Formula  Space group  Case  Functional  Remark  Result
2H-MoSe2  P63/mmc  Er on Mo's site  HSE06  -  distance from the Er atom to its nearest neighbour, Se (charge 0) 2.69 Å; displacement of the Er atom from the lattice site (charge 0) 0.01 Å; distance from the Er atom to its nearest neighbour, Se (charge -1) 2.68 Å; displacement of the Er atom from the lattice site (charge -1) 0.01 Å; distance from the Er atom to its nearest neighbour, Se (charge -2) 2.68 Å; displacement of the Er atom from the lattice site (charge -2) 0.03 Å
wurtzite AlN  P63mc  C on N's site next to Ti on Al's site, charge -1, spin 1/2, about Cs symmetry, nucleus: Ti with 1 C at 1.93 Å and 3 N at 2.02 to 2.10 Å, part of the defect and with the most spin  PBEsol on HSE06 geometries  transition-metal guests' couplings missed their lab check; much of the isotropic part may be the PAW potential's error; the orbital term is left out, and may be large  isotropic ⁴⁷Ti hyperfine coupling a 27.5 MHz
reaction Ir(MeCp)(cod)* → Ir(MeCp)* + cod* on Ir(211) precovered with 7.7 O per nm²  -  1.82 nm² cell, cod: 1,5-cyclooctadiene  optB88-vdW//rev-vdW-DF2  the same calculation in rev-vdW-DF2 missed its lab check on clean surfaces' barriers; DFT didn't follow the whole path  energy of the transition state relative to the gas-phase reactant -1.56 eV
amorphous In-Ga-Zn oxide (In:Ga:Zn = 4:1:1)  -  In atom (bonded to 6 O; 2.68 Å from the defect) (the higher in coupling of 2 such) at interstitial H (charge +1; as a hydroxyl; nearest metals In at 2.6 Å, In at 2.7 Å, In at 2.7 Å, In at 3.0 Å and In at 3.1 Å)  HSE06 on r²SCAN geometries  such values missed their lab check, which had only other elements; a learned potential made the glass  quadrupole coupling C_Q of ¹¹⁵In 76 MHz
non-attaching electron-impact ion-pair formation YCl<sub>3</sub>(py) → YCl<sub>3</sub>⁻ + pyridine⁺ in the gas phase  -  py: pyridine  PBE0-D3(BJ)//ωB97X-D3(BJ)  not checked against measurements  thermochemical threshold energy at 0 K 9.03 eV
the aqueous oxidation of the Zn-Se bond of Zn(OH)(H2O)2-SeH (a cluster model of ZnSe) by H2O2  -  3 further explicit waters, etchant at 1 mol/L, multistep oxidation  ωB97M-V/SMD//B3LYP-D4  this method missed its lab check; probably too high, as this functional overestimates saddles with a long O-O bond; the metal has fewer neighbors than in many solids, so may react far more easily than its film; the metal may hold too few waters; ωB97M-V's barriers on metals are below measured ones  Gibbs energy barrier at 25 °C (largest rise from the reactants or any minimum reached first) 116.9 kJ/mol; log10 of the Eyring rate per bond in s⁻¹ (25 °C, 1 mol/L of etchant) -7.7
an O vacancy with added 2 F near the interface of amorphous Al2O3 on SnO(001)  -  2.7 Å into the SnO from interface 1  r²SCAN+rVV10  one site in one model; its depth differs with its charge; not checked against measurements  binding energy (positive if bound) relative to 2 free F atoms (charge 0 before and after) 10.82 eV
W(cyclo[CCHCHCHCHCH]) adsorbed on Si-terminated tetragonal WSi2(112) precovered with 14.5 Si per nm²  -  A = 1.24 nm²  r²SCAN+rVV10//rev-vdW-DF2  the same calculation in rev-vdW-DF2 missed its lab check on clean surfaces; the surface itself rearranges; the layer rearranges into a higher form than its reference, and a lower one may exist; the search may have missed a lower arrangement of the layer  formation energy (against W(s), CH4(g) and H2(g)) 7.20 eV; change in adsorption energy from the clean surface (positive if weaker) 1.15 eV
the reaction SiH4* → SiH3* + H* on Si-terminated NbSi2(10-12) precovered with 16.3 F per nm²  -  1.53 nm² cell  harmonic transition-state theory on RPBE//rev-vdW-DF2  the surface itself rearranges; it may split as it lands; the layer has a lower arrangement that the search missed; the layer rearranges into a higher form than its reference, and a lower one may exist; may include a further rebuilding of the surface; the reactant is unbound in this method, so this means little  log10 of the forward rate constant in s⁻¹ (200 °C) -11.7; log10 of the forward rate constant in s⁻¹ (300 °C) -7.7; log10 of the forward rate constant in s⁻¹ (400 °C) -5.0
bare Ru(0001)  -  ordered monolayer of the amine C18H39N (R-NH2 → RNH2*, R = octadecyl)  optB88-vdW on rev-vdW-DF2 geometries  this kind of calculation missed its lab check  packing density with the lowest energy per molecule (out of 3.97, 4.54 and 5.29) 3.97 molecules/nm²
the reaction CH2NH2* → CHNH2* + H* on Al/Cu-terminated η2-CuAl(001) (axes b < c < a)  -  -  optB88-vdW//rev-vdW-DF2  not checked against measurements  reaction energy (each species adsorbed separately) 0.75 eV
a single Hf adatom at a B step (with a triangular microfacet) of Rh(111)  -  -  PBEsol  the same calculation in r2SCAN+rVV10 missed its lab check on barriers  hopping barrier on the upper terrace 0.318 eV; hopping barrier along the step's foot 0.414 eV; barrier for descending the step by a hop, from its upper edge 1.097 eV; Ehrlich-Schwoebel barrier by a hop (descent saddle less terrace saddle) 0.917 eV; barrier for descending the step by exchange, from its upper edge 0.329 eV; Ehrlich-Schwoebel barrier by exchange (descent saddle less terrace saddle) 0.149 eV
AlP (F-43m) with Mg on 1.56% of the Al sites (3.8×10²⁰ cm⁻³)  -  periodic array of neutral dopants, at the undoped r2SCAN lattice, no spin-orbit coupling  r2SCAN  the same calculation in HSE06 missed its lab check  calculated change in the band gap (undoped host with as many holes in jellium) 0.013 eV; optical effective mass (undoped host with as many holes in jellium) 0.628 m_e; unscreened plasma energy (undoped host with as many holes in jellium) 0.913 eV
amorphous In-Zn oxide (In:Zn = 1:1)  -  Zn atom (bonded to 4 O at 1.93 to 2.05 Å), defect-free, quenched sample 6  r2SCAN  such values missed their lab check; a learned potential made the glass  quadrupole coupling C_Q of ⁶⁷Zn 17.5 MHz; field-gradient asymmetry η 0.64
Ga3AlP4  P-43m  interstitial Ta, an ordered alloy  r²SCAN with HSE06 band edges  a lower state may be missing; a charge may not be stable; a further charge may be stable  highest stable charge 4 e
zinc blende CdS  -  Ca-on-Cd substitution  r²SCAN with HSE06 band edges  -  only stable charge 0.00 e
orthorhombic Hf<sub>0.5</sub>Zr<sub>0.5</sub>O<sub>2</sub> thin film between (111)-oriented TiN electrodes, with 5.6 additional oxygen atoms per square nanometer  -  added Cl atom (bonded to 3 Ti at 2.35 to 2.63 Å and 2 Hf at 2.42 to 2.56 Å; 1.5 Å into the orthorhombic Hf0.5Zr0.5O2 from the electrode's outer plane that the polarization points towards) at Cl on O's site (1.5 Å into the orthorhombic Hf0.5Zr0.5O2 from the electrode's outer plane that the polarization points towards) in a stack  PBEsol ΔSCF on r²SCAN geometries  atoms' shifts narrowly missed their lab check; one small model of the interface; the oxide has a head-to-head domain wall; the oxide's binding energies are probably too high  core-level Cl 2p3/2 binding energy (from the Fermi level, calibrated to one measured line) 201.71 eV
AlAs  F-43m  recoiling Al atom, bonded to 4 As, 144-atom cell at 0 K, kicked about 3° off [111], 3° from pointing at a bonded neighbour, on a line that passes 0.1 Å from the As atom 2.5 Å ahead, one trajectory after a recoil of 24.8 eV  HSE06 on r²SCAN geometries  not checked against measurements  energy stored in the relaxed damage 11.15 eV
the aqueous cleavage of the Si-O bond of SiF3-OAl(OH)2(H2O) (a cluster model of a silicate of Al) by HF  -  3 further explicit waters, etchant at 1 mol/L, associative path  ωB97M-V/SMD//B3LYP-D4  this method missed its lab check; includes the metal's uptake of water; the metal may hold too few waters; forms with a further bridge, which can be much lower, were left out  Gibbs energy of the third intermediate relative to the separated reactants (adduct, 25 °C) -26.6 kJ/mol; Gibbs energy of the fourth intermediate relative to the separated reactants (adduct, 25 °C) -33.5 kJ/mol; Gibbs energy of the fifth transition state relative to the separated reactants (Si-O breaks, 25 °C) 4.0 kJ/mol; Gibbs energy of the product complex relative to the separated reactants (25 °C) -16.5 kJ/mol
reaction CH4* → CH3* + H* on Ru/Si-terminated CsCl-type RuSi(110) precovered with 8.2 CH3 per nm²  -  A = 0.97 nm²  optB88-vdW//rev-vdW-DF2  the same calculation in rev-vdW-DF2 missed its lab check on clean surfaces' barriers; the surface itself rearranges; the layer rearranges into a higher form than its reference, and a lower one may exist; the barrier may be too high, as the path starts above the reactants' lowest state  reverse activation barrier from the separately adsorbed products 0.59 eV
Ti diffusion along the Σ5 (001) twist grain boundary in bcc Mo  -  -  PBEsol  the same calculation in r2SCAN missed its lab check  energy of the substitutional Ti above the most stable state of Ti there 0.00 eV; energy of the pair of substitutional Ti and a vacancy on Mo sites above the most stable state of Ti there 1.41 eV; energy of the Ti interstitial or interstitialcy above the most stable state of Ti there 1.99 eV
rutile (TiO<sub>2</sub>)  -  Au-on-Ti substitution, net magnetization 0 μB (q = +1), 1 μB (q = 0)  r2SCAN  one charge is never the lowest (negative U); depends on the cell's size; a lower state was found; such barriers missed their lab check, and real ones can be far lower  Marcus capture barrier (electron capture at charge +1) 0.01 eV
gas-phase formation of SiH<sub>2</sub>F<sub>2</sub> and AlH<sub>2</sub>F from SiHF<sub>3</sub> and AlH<sub>3</sub> via ligand exchange  -  -  ωB97X-D3(BJ)  -  Si-F distance (reacting bond in the first reactant) 1.58 Å; Si-F Mayer bond order (reacting bond in the first reactant) 1.16; Hirshfeld charge on the Si in the first reactant 0.61 e; Al-H distance (reacting bond in the second reactant) 1.59 Å; Al-H Mayer bond order (reacting bond in the second reactant) 0.95; Hirshfeld charge on the Al in the second reactant 0.49 e
ordered Hf<sub>0.5</sub>Zr<sub>0.5</sub>O<sub>2</sub>  Pc, monoclinic  N–Y complex (N<sub>O</sub>–Y<sub>Zr</sub>), polar orthorhombic phase, Hf and Zr in alternate (001) planes, charge +3, at a 3-fold site of O, C1 symmetry, local vibrational mode: the highest of 2, mainly a stretch of O-N  r2SCAN  its lab check passed, but had no case like this  harmonic wavenumber 1137 cm-1; harmonic wavenumber (¹⁵N in place of ¹⁴N at the defect's N) 1116 cm-1; harmonic wavenumber (¹⁸O in place of ¹⁶O at an O 1.34 Å from the defect's N) 1116 cm-1
interstitial O at the Si-terminated NiSi<sub>2</sub>(111)/N-terminated TiN(111) coincidence interface  -  lowest-energy interstitial position, area per solute 0.88 nm², commensurate at 7:12 surface cells, twist angle of 10.9°, in-plane strains of -2.8% and -2.8% in TiN  r2SCAN  not checked against measurements; an idealized interface, with no sites tried inside the TiN  segregation energy from an interstitial site in bulk NiSi2 (negative if bound) -1.76 eV
orthorhombic CaNiIn<sub>4</sub>  Cmcm, orthorhombic  -  RPBE + Boltzmann transport  the same calculation in r2SCAN missed its lab check  phonon-limited resistivity at 673 K (along a) 30.0 μΩ cm; phonon-limited resistivity at 673 K (along b) 52.5 μΩ cm; phonon-limited resistivity at 673 K (along c) 42.2 μΩ cm; phonon-limited resistivity at 673 K (averaged over directions) 39.4 μΩ cm
amorphous InGaZnO_x (In/Ga/Zn molar ratio 1/3/2)  -  O atom (bonded to 2 Ga and 1 Zn; 2.24 Å from the defect) at interstitial H (charge -1; as a hydroxyl; nearest metals Ga at 2.4 Å, Ga at 2.7 Å, Ga at 2.7 Å, In at 2.7 Å and In at 2.8 Å)  HSE06 on r²SCAN geometries  such values missed their lab check; a learned potential made the glass; metals trap two of the electrons, and in HSE06 such forms are almost never as stable as charge +1  quadrupole coupling C_Q of ¹⁷O 4.46 MHz
a-C:H with 36 at.% H (modeled as C<sub>96</sub>H<sub>54</sub>)  -  reaction C=C + HBr → C(Br)-CH of one molecule with one C=C bond, at one 1.34 Å bond picked as typical, with the attacked C bonded to 1 H and 2 C, and the double bond's other C to 3 C at angles of 113° and 127° to the bond, at the transition state  r²SCAN+rVV10  the glass is a bond-switching model; the highest of 2 saddles  imaginary wavenumber with the rest of the glass held still 141 cm-1; distance from the attacked C to the double bond's other C 1.44 Å; distance from the attacked C to the molecule's Br 2.79 Å; distance from the molecule's Br to the transferred H 2.19 Å; distance from the double bond's other C to the transferred H 1.12 Å
clean InAs(111)B-2×2  -  reaction Sb(CH3)3(g) → Sb(CH3)2* + CH3* (dissociative adsorption) at two atoms of one trimer (bare As and bare As), 1.92 nm² cell  rev-vdW-DF2//r²SCAN+rVV10  not checked against measurements  adsorption energy before reaction (negative if bound) -0.51 eV; reaction energy (from the separated reactants to the product, at the best site found) -0.62 eV
Hf<sub>0.5</sub>Zr<sub>0.5</sub>O<sub>2</sub> (polar orthorhombic Pca2₁) doped with Zn on 3.12% of the cation sublattice and charge-balanced by vacancies on 1.56% of O sites  -  (111) film, -2% biaxial strain, Zr<sub>16</sub>Hf<sub>15</sub>ZnO<sub>63</sub> SQS cell, homogeneous polarization switching via the tetragonal phase  r²SCAN+rVV10  the tetragonal structure is distorted  volume per cation site (at the transition state) 33.18 Å³; calculated band gap (at the transition state) 4.23 eV
vanadium interstitial in amorphous Ti<sub>35</sub>Al<sub>15</sub>N<sub>50</sub>  -  inserted into the largest voids, then relaxed, average over sites  r2SCAN  this method missed its lab check; a learned potential made the glass; a lower path may be missing; other atoms move most in some hops; single hops understate the barrier to diffusion  barrier of the easiest single hop 1.57 eV; solution energy at the easiest hop's saddle (against bulk V) 1.88 eV
Si  -  In–Pt complex (In<sub>Si</sub>–Pt<sub>Si</sub>), charge 0, spin 1/2, about Cs symmetry, nucleus: Si with 4 Si at 2.34 to 2.36 Å, 6.13 Å from the atom with the most spin, mean of 2 alike  PBEsol on HSE06 geometries  the isotropic part lacks core polarization  isotropic ²⁹Si hyperfine coupling a -20.7 MHz; axial ²⁹Si hyperfine coupling b (A∥ = a + 2b) -4.07 MHz